First-principles data

## (Zn, Si)-codoped w-AlN with Zn on 16.7% and Si on 16.7% of cation sites, ε = -3% (biaxial), (0001) film, Al<sub>32</sub>Zn<sub>8</sub>Si<sub>8</sub>N<sub>48</sub> SQS supercell, collective wurtzite-to-wurtzite inversion via the layered-hexagonal geometry
DFT-r2SCAN results
remark: the same calculation in r2SCAN+rVV10 missed its lab check; real films switch at far lower fields
intrinsic coercive field for forward switching, from the steepest slope of the energy path: 61.4 MV/cm
theoretical intrinsic coercivity from the steepest slope of the polarization-reversal path, backward: 63.2 MV/cm

## wurtzite-phase Zn<sub>0.67</sub>Mg<sub>0.33</sub>O in which selenium occupies 2.08% of the anion positions, zero stress, single Zn<sub>32</sub>Mg<sub>16</sub>O<sub>47</sub>Se SQS, homogeneous polarization switching via the nonpolar h-BN-like phase
DFT-r2SCAN results
remark: the same calculation in r2SCAN+rVV10 missed its lab check; real films switch at far lower fields
intrinsic coercive field for forward switching, from the steepest slope of the energy path: 13.7 MV/cm
theoretical intrinsic coercivity from the steepest slope of the polarization-reversal path, backward: 12.7 MV/cm

## polar orthorhombic (Pca21) HfO2 with Sn on 6.25% of the cation sites, (111) film at +2% biaxial strain, one quasi-random Hf30Sn2O64 cell, uniform polarization reversal through the tetragonal structure
r2SCAN+rVV10 results
remark: this method missed its lab check; the tetragonal structure is distorted; real films switch at far lower fields
intrinsic coercive field for forward switching, from the steepest slope of the energy path: 12.9 MV/cm
theoretical intrinsic coercivity from the steepest slope of the polarization-reversal path, backward: 19.4 MV/cm

## (Ca, Ti)-codoped w-GaN with Ca on 16.7% and Ti on 16.7% of cation sites, ε = +2% (biaxial), (0001) film, Ga<sub>32</sub>Ca<sub>8</sub>Ti<sub>8</sub>N<sub>48</sub> SQS supercell, collective wurtzite-to-wurtzite inversion via the layered-hexagonal geometry
r2SCAN+rVV10 results
remark: this method missed its lab check; real films switch at far lower fields
intrinsic coercive field for forward switching, from the steepest slope of the energy path: 23.3 MV/cm
theoretical intrinsic coercivity from the steepest slope of the polarization-reversal path, backward: 22.8 MV/cm

## (Mg, Hf)-codoped w-GaN with Mg on 8.33% and Hf on 8.33% of cation sites, ε = +2% (biaxial), (0001) film, Ga<sub>40</sub>Mg<sub>4</sub>Hf<sub>4</sub>N<sub>48</sub> SQS supercell, collective wurtzite-to-wurtzite inversion via the layered-hexagonal geometry
r2SCAN+rVV10 results
remark: this method missed its lab check; real films switch at far lower fields
intrinsic coercive field for forward switching, from the steepest slope of the energy path: 28.3 MV/cm
theoretical intrinsic coercivity from the steepest slope of the polarization-reversal path, backward: 28.0 MV/cm

## wurtzite AlN with 8.33% Y on the cation sublattice, ε = -1% (biaxial), (0001) film, Al<sub>44</sub>Y<sub>4</sub>N<sub>48</sub> SQS supercell, collective wurtzite-to-wurtzite inversion via the layered-hexagonal geometry
DFT-PBEsol results
remark: the same calculation in r2SCAN+rVV10 missed its lab check; real films switch at far lower fields
intrinsic coercive field for forward switching, from the steepest slope of the energy path: 36.3 MV/cm
theoretical intrinsic coercivity from the steepest slope of the polarization-reversal path, backward: 36.3 MV/cm

## polar orthorhombic Hf<sub>0.5</sub>Zr<sub>0.5</sub>O<sub>2</sub> (space group 29) with a cation-site Ce fraction of 12.5%, (001)-oriented film at +2% epitaxial strain, biaxial, one Hf<sub>14</sub>Zr<sub>14</sub>Ce<sub>4</sub>O<sub>64</sub> special quasirandom structure, uniform switching through the Pbcm phase, oxygen ions passing through the cation planes
DFT-PBEsol results
remark: the same calculation in r2SCAN+rVV10 missed its lab check; real films switch at far lower fields
intrinsic coercive field for forward switching, from the steepest slope of the energy path: 14.4 MV/cm
theoretical intrinsic coercivity from the steepest slope of the polarization-reversal path, backward: 14.4 MV/cm

## HfO<sub>2</sub>:La (Pca2₁, 6.25% cation-site substitution, 1.56% of O sites vacant for charge balance), (111) film, +1% biaxial strain, Hf<sub>30</sub>La<sub>2</sub>O<sub>63</sub> SQS cell, homogeneous polarization switching via the tetragonal phase
DFT-PBEsol results
remark: the same calculation in r2SCAN+rVV10 missed its lab check; real films switch at far lower fields
intrinsic coercive field for forward switching, from the steepest slope of the energy path: 11.9 MV/cm
theoretical intrinsic coercivity from the steepest slope of the polarization-reversal path, backward: 9.7 MV/cm